Simulation summary

According to r2SCAN+rVV10, Cu2Ga2TeS3 (C2) has a net magnetic moment μ of 0.0 μ_B/atom.
At the DFT (PBEsol) level, FeB-type HfSi (Pnma) shows a bulk modulus K of 160 GPa.